{"compound": "amorphous In-Ga-Zn-O (In:Ga:Zn = 2:1:3)", "system": "O atom (bonded to 2 Ga and 1 Zn; 3.17 Å from the defect) at an O vacancy (charge +2; the missing O was bonded to 2 Ga and 1 Zn; nearest metals Ga at 1.4 Å, Zn at 2.2 Å, Ga at 2.5 Å, Zn at 2.7 Å and Zn at 2.8 Å)", "method": "LAK on r2SCAN geometries", "remark": "such values missed their lab check; a learned potential made the glass; includes a lasting rearrangement of the glass", "C_Q(¹⁷O) [MHz]": -2.98}
{"compound": "amorphous oxide of Ga and Zn in the atomic ratio 5:1", "system": "O atom (bonded to 3 Ga; 2.23 Å from the defect) at an O vacancy holding one H (charge +1; as H on metal; the missing O was bonded to 3 Ga; nearest metals Ga at 1.9 Å, Ga at 2.0 Å, Ga at 2.3 Å, Ga at 3.4 Å and Ga at 3.4 Å)", "method": "r²SCAN", "remark": "not checked against measurements; a learned potential made the glass; without the cell's charged background, about 0.2 eV higher per unit of positive charge; with the core hole its sign may differ", "initial-state O 1s binding energy relative to the average for oxygen in the defect-free film [eV]": 0.41, "defect-induced initial-state shift in the O 1s binding energy of the same atom [eV]": 0.38}
{"compound": "Ir(C2H4)Cp adsorbed on Ir(100)", "method": "rev-vdW-DF2", "remark": "an adsorbate's ring lies on the surface, and has nearly left its metal", "adsorbate net charge from Bader charge analysis [e]": -0.10, "ΔΦ (after minus before adsorption) at one adsorbate per 1.19 nm² [eV]": -1.24, "ω_max of the adsorbate (harmonic) [cm^-1]": 3100}
{"compound": "AlN", "system": "titanium-silicon pair (Ti_Al–Si_Al), charge 0, spin 1, about C1 symmetry, nucleus: Al with 4 N at 1.84 to 1.90 Å, 3.16 Å from the atom with the most spin", "method": "PBEsol on HSE06 geometries", "remark": "the isotropic part lacks core polarization", "²⁷Al isotropic hyperfine coupling constant [MHz]": 11.2, "b(²⁷Al) = (A∥ − A_iso)/2 [MHz]": 0.75}
{"compound": "H2C2O4-mediated scission of the Ga–N bond of the GaN cluster model Ga(OH)2(H2O)-NHGa(OH)2(H2O) in water", "system": "1 M etchant, 3 more waters treated explicitly, bond from the metal to the incoming group forms first", "method": "r2SCAN-D4/SMD//B3LYP-D4", "remark": "this method missed its lab check; the change with temperature is unreliable; rough, as its top isn't a saddle; the metal has fewer neighbors than in many solids, so may react far more easily than its film; the metal may hold too few waters; ωB97M-V's barriers on metals are below measured ones; forms with a further bridge, which can be much lower, were left out", "base-10 logarithm of the per-bond Eyring rate in s⁻¹ at 80 °C and an etchant concentration of 1 mol L⁻¹": 1.5}
{"compound": "Hf0.5Zr0.5O2:Ce (Pca2₁, Ce on 12.5% of cation sites)", "system": "(001)-oriented film at -2% epitaxial strain, biaxial, one Hf14Zr14Ce4O64 special quasirandom structure, uniform switching through the t-phase", "method": "r²SCAN", "remark": "not checked against measurements", "ferroelectric switching barrier [meV per formula unit]": 41.1, "total energy change on polarization reversal with the dopant configuration frozen [meV per formula unit]": 4.7, "Ps along c (ΔP/2) [μC/cm2]": 52.2}
{"compound": "amorphous oxide of In and Ga in the atomic ratio 2:1", "system": "In atom (bonded to 6 O; 2.77 Å from the defect) at interstitial H (charge -1; as a hydroxyl; nearest metals In at 2.6 Å, In at 2.8 Å, In at 2.8 Å, In at 2.8 Å and Ga at 2.8 Å)", "method": "LAK on r2SCAN geometries", "remark": "such values missed their lab check, which had only other elements; a learned potential made the glass; metals trap two of the electrons, and in HSE06 such forms are almost never as stable as charge +1; includes a lasting rearrangement of the glass", "¹¹⁵In C_Q [MHz]": -68}
{"compound": "V_O in a-In-Ga-Sn-O (In:Ga:Sn = 1:1:1)", "method": "r²SCAN", "remark": "a learned potential made the glass; not checked against measurements", "standard deviation over sites of the lowest single-hop vacancy migration barrier, charge +2 [eV]": 0.40}